Q: What does HSE06 on r²SCAN+rVV10 geometries give for Gd,Si-codoped m-ZrO2 (P21/c), 12.5% Gd and 6.25% Si per cation site, compensating V_O on 3.12% of O sites (σ = 0, single SQS configuration, Zr26Gd4Si2O62) (remark: not checked against measurements; 4f levels left out)?
A: The computed energy gap (counting any defect levels) is 5.27 eV.

Q: What does r²SCAN+rVV10 give for (Al, H) co-doped anatase TiO2 (2 Al_Ti + 2 H_i in 8 f.u.) (lowest-energy configuration found, zero stress, space group P21) (remark: not checked against measurements)?
A: The computed energy gap is 2.60 eV.

Task: estimate the GGA-PBEsol result for w-AlN with 16.7% Sc on the cation sublattice, ordered as complete columns parallel to c (Al40Sc8N48 supercell, zero stress) (remark: the same calculation in HSE06 missed its lab check).
Answer: computed energy gap (counting any defect levels) 3.50 eV

Task: estimate the HSE06 on r²SCAN+rVV10 geometries result for Pca2_1 HfO2:V with 12.5% V and 3.12% charge-compensating vacancies, both on the cation sublattice (σ = 0, one Hf27V4O64 SQS supercell, coherent polarization reversal with polar/spacer layer exchange).
Answer: computed energy gap (at the transition state) 2.90 eV

Task: estimate the r²SCAN result for rock salt AlN with Sc on 66.7% of the cation sites (stress-free, one quasi-random Sc32Al16N48 cell) (remark: the same calculation in HSE06 missed its lab check).
Answer: computed energy gap (counting any defect levels) 0.85 eV

Task: estimate the GGA-PBEsol result for polar orthorhombic (Pca21) Hf0.5Zr0.5O2 with Gd on 6.25% of the cation sites and compensating vacancies on 1.56% of the O sites ((111) film at +2% biaxial strain, one quasi-random Hf15Zr15Gd2O63 cell) (remark: not checked against measurements; 4f levels left out).
Answer: computed energy gap (counting any defect levels) 3.43 eV

Q: What does r²SCAN give for rock-salt Al0.83Sc0.17N doped with 12.5 at.% Lu (cation basis) (σ = 0, single SQS configuration, Al34Sc8Lu6N48) (remark: the same calculation in HSE06 missed its lab check)?
A: The computed energy gap (counting any defect levels) is 1.57 eV.

Q: What does DD-PBE0 on r²SCAN+rVV10 geometries give for perovskite CaTiO3 with 1 Mg for Ti and 2 La for Ca in 8 formula units (lowest arrangement found, stress-free, space group P1) (remark: not checked against measurements)?
A: The computed energy gap is 3.88 eV.

Task: estimate the GGA-PBEsol result for tetragonal (P42/nmc) Hf0.5Zr0.5O2 with Eu on 6.25% of the cation sites and compensating vacancies on 1.56% of the O sites (stress-free, one quasi-random Hf15Zr15Eu2O63 cell) (remark: not checked against measurements; 4f levels left out).
Answer: computed energy gap (counting any defect levels) 4.11 eV

Task: estimate the HSE06 on r²SCAN+rVV10 geometries result for Ti-doped polar orthorhombic Hf0.5Zr0.5O2 (Pca2₁) with Ti on 6.25% of cation sites (lattice-matched to the polar phase's (001) plane under +1% biaxial strain, own minimum-energy orientation, cation disorder from a single Hf15Zr15Ti2O64 SQS) (remark: not checked against measurements).
Answer: computed energy gap (counting any defect levels) 4.70 eV

Q: What does HSE06 on r²SCAN+rVV10 geometries give for wurtzite AlN in which Zn replaces 18.8% of the cations and 6.25% of the N sites are left vacant for charge compensation (σ = 0, single SQS configuration, Al39Zn9N45) (remark: this method missed its lab check)?
A: The computed energy gap (counting any defect levels) is 2.05 eV.

Task: estimate the DFT-LDA result for tetragonal (P42/nmc) HfO2 with Y on 6.25% of the cation sites and compensating vacancies on 1.56% of the O sites (clamped to the polar phase's (111) plane at -1% biaxial strain, in its own lowest orientation, one quasi-random Hf30Y2O63 cell) (remark: not checked against measurements; the tetragonal cell is distorted, and is tetragonal only on average).
Answer: computed energy gap (counting any defect levels) 4.36 eV

Task: estimate the r²SCAN+rVV10 result for Pca2₁ ZrO2 with 3.12% Ca on cation sites, compensated by vacancies on 1.56% of O sites (σ = 0, single SQS configuration, Zr31CaO63) (remark: not checked against measurements).
Answer: computed energy gap (counting any defect levels) 3.88 eV

Task: estimate the HSE06 on r²SCAN+rVV10 geometries result for antipolar o-Hf0.5Zr0.5O2 (Pbca) with 6.25% Al cation substitution compensated by 1.56% vacancies on the O sublattice (lattice-matched to the polar phase's (001) plane under -2% biaxial strain, own minimum-energy orientation, cation disorder from a single Hf15Zr15Al2O63 SQS) (remark: not checked against measurements).
Answer: computed energy gap (counting any defect levels) 5.32 eV

Task: estimate the HSE06 on r²SCAN+rVV10 geometries result for Pca2₁ Hf0.5Zr0.5O2 with 6.25% Sc on cation sites, compensated by vacancies on 1.56% of O sites ((001) film, +1% biaxial strain, one Hf15Zr15Sc2O63 SQS) (remark: not checked against measurements).
Answer: computed energy gap (counting any defect levels) 5.01 eV

Task: estimate the HSE06 on r²SCAN+rVV10 geometries result for wurtzite InN, 180° domain wall, (11-20) wall plane (armchair inversion domain boundary, -4% biaxial strain perpendicular to the c axis) (remark: not checked against measurements; small changes of the gap are unreliable).
Answer: computed energy gap (of a single domain, on the supercell's k-mesh) 0.66 eV, computed energy gap (with the walls, on the supercell's k-mesh) 0.75 eV, valence band maximum relative to that of a single domain 0.00 eV and conduction band edge energy referenced to the single-domain conduction band edge 0.08 eV

Q: What does DD-PBE0 on r²SCAN+rVV10 geometries give for rutile-type TiO2 with 1 Zr substituted for Ti per 8 formula units ((110) film at -2% biaxial strain, space group Imm2) (remark: not checked against measurements; for one orientation of the dopants)?
A: The computed energy gap is 3.23 eV.

Task: estimate the GGA-PBEsol result for rutile-type TiO2 with 4 Sn substituted for Ti per 8 formula units (single SQS, zero stress, space group Cm) (remark: not checked against measurements).
Answer: computed energy gap 1.85 eV

Task: estimate the HSE06 on r²SCAN+rVV10 geometries result for polar orthorhombic (Pca21) ZrO2 with Ga on 6.25% of the cation sites and F on 3.12% of the anion sites (0 GPa, one Zr30Ga2O62F2 quasirandom supercell, spatially uniform +P to −P switching, cross-plane oxygen motion through Pbcm).
Answer: computed energy gap (at the transition state) 5.55 eV

Q: What does r²SCAN+rVV10 give for monoclinic (P21/c) Hf0.5Zr0.5O2 with Y on 6.25% of the cation sites and compensating vacancies on 1.56% of the O sites (clamped to the polar phase's (111) plane at 0% biaxial strain, in its own lowest orientation, one quasi-random Hf15Zr15Y2O63 cell) (remark: not checked against measurements; the monoclinic phase is strongly distorted)?
A: The computed energy gap (counting any defect levels) is 4.29 eV.

Q: What does GGA-PBEsol give for anatase TiO2 with 1 Sr for Ti and 1 O vacancy in 12 formula units (lowest arrangement found, stress-free, space group P1) (remark: not checked against measurements; the anatase cell is partly reconstructed)?
A: The computed energy gap is 2.67 eV.

Task: estimate the HSE06 on r²SCAN+rVV10 geometries result for ZB GaN containing 33.3% yttrium (cation basis) (σ = 0, single SQS configuration, Ga32Y16N48) (remark: this method missed its lab check).
Answer: computed energy gap (counting any defect levels) 3.01 eV

Q: What does HSE06 on r²SCAN+rVV10 geometries give for monoclinic (P21/c) HfO2 with Si on 6.25% of the cation sites (clamped to the polar phase's (111) plane at 0% biaxial strain, in its own lowest orientation, one quasi-random Hf30Si2O64 cell) (remark: not checked against measurements; the monoclinic phase is strongly distorted)?
A: The computed energy gap (counting any defect levels) is 6.14 eV.

Task: estimate the DD-PBE0 on r²SCAN+rVV10 geometries result for perovskite SrTiO3:Ba (3 Ba_Sr per 4 f.u.) (lowest arrangement found, (001) film at -1% biaxial strain, space group Pm) (remark: not checked against measurements; functionals give different space groups; for one orientation of the dopants).
Answer: computed energy gap 3.40 eV

Task: estimate the HSE06 on r²SCAN+rVV10 geometries result for Al-doped α-PbO2-type TiO2 (2 Al_Ti + 1 V_O per 16 f.u.) (lowest-energy configuration found, zero stress, space group P1) (remark: not checked against measurements; the α-PbO2-type cell's phonons weren't tested).
Answer: computed energy gap 4.19 eV

Task: estimate the HSE06 on r²SCAN+rVV10 geometries result for P42/nmc-phase ZrO2 whose cation sites are 6.25% Sc and whose O sites are 1.56% vacant, the vacancies compensating the dopant (lattice-matched to the polar phase's (111) plane under 0% biaxial strain, own minimum-energy orientation, cation disorder from a single Zr30Sc2O63 SQS) (remark: not checked against measurements).
Answer: computed energy gap (counting any defect levels) 5.58 eV

Q: What does GGA-PBEsol give for polar orthorhombic Hf0.5Zr0.5O2 whose cation sites are 3.12% Al and 3.12% Sc, with 1.56% of the O sites vacant to compensate (σ = 0, single SQS configuration, Hf15Zr15AlScO63) (remark: not checked against measurements)?
A: The computed energy gap (counting any defect levels) is 3.71 eV.

Q: What does HSE06 on r²SCAN+rVV10 geometries give for wurtzite GaN co-doped with Zn on 8.33% of cation sites and O on 8.33% of anion sites (σ = 0, Ga44Zn4N44O4 SQS (one configuration), homogeneous P reversal, wurtzite → h-BN-like → inverted wurtzite)?
A: The computed energy gap (at the transition state) is 2.64 eV.

Q: What does DD-PBE0 on r²SCAN+rVV10 geometries give for a rocksalt-structured SrO/BaO superlattice with (110) interfaces (3 and 1 cation planes in turn, stress-free, space group Pmmm) (remark: not checked against measurements)?
A: The computed energy gap is 4.74 eV.

Task: estimate the HSE06 on r²SCAN+rVV10 geometries result for SrTiO3 perovskite ((001) film clamped to the lattice of SrIrO3, space group Ima2) (remark: not checked against measurements).
Answer: computed energy gap 3.62 eV

Task: estimate the r²SCAN+rVV10 result for a stack of WSe2, MoSe2 and WSe2 (bottom to top) in AbA BcB CbC stacking (sites lettered from the bottom, anions in capitals, strained to a common lattice) (remark: not checked against measurements).
Answer: computed energy gap 1.23 eV

Q: What does GGA-PBEsol give for rutile TiO2 with 2 Al for Ti and 1 O vacancy in 16 formula units (lowest arrangement found, (001) film clamped to the lattice of RuO2, space group Cm) (remark: not checked against measurements; the rutile cell can't hold a distortion that may lower it)?
A: The computed energy gap is 1.96 eV.